Ta6Mo, slab model of the (10-11) surface, roughly 8 Å in thickness, corresponding to a {653} face of the cubic parent
functional: HSE06 hybrid DFT
remark: doubtful: this k-mesh is coarse for a metal
vacuum work function: 3.91 eV

CuBr2 (C2/m, monoclinic), 2D form, 3 monolayers
functional: r2SCAN+rVV10
vacuum work function: 6.22 eV

Ta3Zn2N (P4132), (001) surface, 3.5 Å film
functional: r2SCAN meta-GGA
remark: doubtful: the k-mesh, or the interpolation on it, may be too coarse
vacuum work function: 3.99 eV

BaGa2Ge2 (I4/mmm, tetragonal), (100) face, d_slab = 17.8 Å
functional: GGA-PBEsol
vacuum work function: 3.70 eV

SnZnS2 (P63mc), sheet, 4 layers
functional: DFT-LDA
remark: doubtful
vacuum work function: 3.66 eV

PtS2 (Fd-3m, cubic), (001) face, d_slab = 7.5 Å
functional: DFT-LDA
vacuum work function: 5.74 eV

CaLaYAg (P4mm), (110) surface, 12.8 Å film
functional: GAM
vacuum work function: 2.85 eV

CuAu2Te4 (C2/m), (001) surface, 12.1 Å film
functional: BEEF-vdW
vacuum work function: 4.83 eV

Cu2P (Fm-3m, cubic), (111) face, d_slab = 9.4 Å
functional: HSE06 hybrid DFT
vacuum work function: 4.74 eV

WO2F2, Nb_W center in a sheet, with 25% niobium
functional: optPBE-vdW
vacuum work function: 9.01 eV

MgLaNi2As2 (P-3m1, trigonal), (10-10) face, d_slab = 10.7 Å
functional: EV93
vacuum work function: 3.99 eV

Ti2WAl (P4/mmm, tetragonal), (110) face, d_slab = 11.4 Å
functional: rMS-RPBEl
vacuum work function: 4.41 eV

MnCoTe2 (P-4m2, tetragonal), 2D form, 3 monolayers
functional: rVV10
remark: doubtful: the cells may be in different spin or electronic states, so their differences needn't come from the stated change
vacuum work function: 4.48 eV

Fe2CoNi3 (P-3m1, trigonal), (10-10) face, d_slab = 6.4 Å
functional: GGA-PBEsol
vacuum work function: 4.72 eV

Ir5Rh4 (Immm, orthorhombic), (010) face, d_slab = 8.1 Å
functional: r2SCAN+SOC
vacuum work function: 4.74 eV

YZrGe, slab model of the (100) surface, ~8 Å thick, indexed on the ordered crystal's axes
functional: HISS
vacuum work function: 3.50 eV